compound, system, theory, remark, result
amorphous InGaZnO4 of low density (4.75 g/cm³), "In atom (bonded to 5 O at 2.01 to 2.34 Å), defect-free, quenched sample 6", r²SCAN, "such values missed their lab check, which had only other elements; a learned potential made the glass", quadrupole coupling constant C_Q of ¹¹⁵In -224 MHz; asymmetry parameter η of the electric field gradient tensor 0.76
In2O3 (amorphous), "In atom (bonded to 5 O; 2.72 Å from the defect) at an O vacancy (charge +2; the missing O was bonded to 3 In; nearest metals In at 2.2 Å, In at 2.6 Å, In at 2.7 Å, In at 3.4 Å and In at 3.7 Å)", HSE06 on r2SCAN geometries, "such values missed their lab check, which had only other elements; a learned potential made the glass; includes a lasting rearrangement of the glass", quadrupole coupling constant C_Q of ¹¹⁵In 252 MHz
amorphous phase of In-Ga-Zn-O with 2:1:1 cation stoichiometry, "In atom (bonded to 6 O; 3.84 Å from the defect) at an O vacancy holding two H (charge +2; as one H on metal and a hydroxyl; the missing O was bonded to 2 In and 2 Zn; nearest metals Zn at 1.9 Å, In at 2.2 Å, In at 2.2 Å, Zn at 2.6 Å and Zn at 3.5 Å)", HSE06 on r2SCAN geometries, "such values missed their lab check, which had only other elements; a learned potential made the glass", quadrupole coupling constant C_Q of ¹¹⁵In -114 MHz
amorphous phase of In-Ga-Zn-O with 10:1:1 cation stoichiometry, "In atom (bonded to 5 O at 2.08 to 2.17 Å), defect-free, quenched sample 4", HSE06 on r2SCAN geometries, "such values missed their lab check, which had only other elements; a learned potential made the glass", quadrupole coupling constant C_Q of ¹¹⁵In 196 MHz
amorphous phase of In-Ga-Zn-O with 3:1:2 cation stoichiometry, "In atom (bonded to 6 O at 2.12 to 2.25 Å), defect-free, quenched sample 5", r²SCAN, "such values missed their lab check, which had only other elements; a learned potential made the glass", quadrupole coupling constant C_Q of ¹¹⁵In -173 MHz; asymmetry parameter η of the electric field gradient tensor 0.76
amorphous phase of In-Ga-Zn-O with 5:1:3 cation stoichiometry, "In atom (bonded to 5 O; 2.96 Å from the defect) at an O vacancy (charge 0; the missing O was bonded to 1 Ga and 2 Zn; nearest metals Ga at 1.6 Å, Zn at 1.7 Å, Zn at 1.8 Å, In at 3.0 Å and Ga at 3.4 Å)", HSE06 on r2SCAN geometries, "such values missed their lab check, which had only other elements; a learned potential made the glass", quadrupole coupling constant C_Q of ¹¹⁵In 319 MHz
amorphous In-Ga-O with In:Ga = 3:1, "In atom (bonded to 6 O; 3.46 Å from the defect) at interstitial H (charge -1; as a hydroxyl; nearest metals Ga at 2.4 Å, Ga at 2.5 Å, In at 2.7 Å, Ga at 2.8 Å and In at 3.0 Å)", LAK on r2SCAN geometries, "such values missed their lab check, which had only other elements; a learned potential made the glass; it may ionize in a larger cell; metals trap two of the electrons, and in HSE06 such forms are almost never as stable as charge +1; includes a lasting rearrangement of the glass", quadrupole coupling constant C_Q of ¹¹⁵In 117 MHz
amorphous phase of In-Ga-Zn-O with 4:2:3 cation stoichiometry, "In atom (bonded to 5 O at 2.04 to 2.24 Å), defect-free, quenched sample 6", r²SCAN, "such values missed their lab check, which had only other elements; a learned potential made the glass; the sign means little, as η is near 1", quadrupole coupling constant C_Q of ¹¹⁵In 259 MHz; asymmetry parameter η of the electric field gradient tensor 0.90